Formula	Space group	Method	Result
ordered KGa₀.₅Al₀.₅Se₂	I-4	r2SCAN+rVV10	minimum Al–Se interatomic distance 2.39 Å; minimum Ga–Se interatomic distance 2.41 Å; minimum K–Se interatomic distance 3.22 Å
Nd₂Co₃Ga₉	Cmcm	r²SCAN	minimum Co–Ga interatomic distance 2.52 Å; minimum Nd–Ga interatomic distance 3.00 Å
LaPd4As2	P42/mnm	r²SCAN	minimum Pd–As interatomic distance 2.56 Å; minimum La–As interatomic distance 3.11 Å
CsPa₂Cl₈	P-1	r2SCAN+rVV10	minimum Pa–Cl interatomic distance 2.61 Å; minimum Cs–Cl interatomic distance 3.46 Å
Sc₂CoNiGa	Imm2	r²SCAN	minimum Co–Ni interatomic distance 2.35 Å; minimum Co–Ga interatomic distance 2.44 Å; minimum Sc–Ni interatomic distance 2.63 Å
Ba₂Au₃In₄Ge	P-4m2	r²SCAN	minimum Au–In interatomic distance 2.74 Å; minimum In–Ge interatomic distance 2.81 Å; minimum Ba–Au interatomic distance 3.65 Å
MnAg₃Au₄	I4/mmm	r²SCAN	minimum Ag–Au interatomic distance 2.85 Å; minimum Mn–Au interatomic distance 2.85 Å; shortest Ag–Ag bond length 2.91 Å
MgNiCu₂	P4/mmm	r²SCAN	shortest Cu–Cu bond length 2.58 Å; minimum Mg–Ni interatomic distance 2.58 Å
Ag3AlF6	Fm-3m	r²SCAN	minimum Al–F interatomic distance 1.79 Å; minimum Ag–F interatomic distance 2.32 Å
Ta₂Tc	I4/mmm	r²SCAN	minimum Ta–Tc interatomic distance 2.74 Å
BaGeTeO6	P312	r²SCAN	minimum Ge–O interatomic distance 1.91 Å; minimum Te–O interatomic distance 1.93 Å; minimum Ba–O interatomic distance 2.70 Å
La₂GeTe	R-3m	r2SCAN+rVV10	minimum La–Ge interatomic distance 3.08 Å; minimum La–Te interatomic distance 3.31 Å
YbAuGaAl₂	I4mm	r²SCAN	minimum Au–Ga interatomic distance 2.53 Å; minimum Au–Al interatomic distance 2.57 Å; minimum Yb–Ga interatomic distance 3.14 Å
Ni₆SiSb	P4/mmm	r²SCAN	shortest Ni–Ni bond length 2.44 Å; minimum Ni–Si interatomic distance 2.44 Å; minimum Ni–Sb interatomic distance 2.54 Å
CoPdGe₄	R-3m	r²SCAN	minimum Co–Ge interatomic distance 2.40 Å; minimum Pd–Ge interatomic distance 2.58 Å
C₁₀H₁₃Cl₃N₄Ni	Cc	r2SCAN+rVV10	minimum N–H interatomic distance 1.01 Å; minimum C–H interatomic distance 1.08 Å; minimum C–N interatomic distance 1.33 Å; minimum Ni–N interatomic distance 1.98 Å; minimum H–Cl interatomic distance 2.17 Å; minimum Ni–Cl interatomic distance 2.25 Å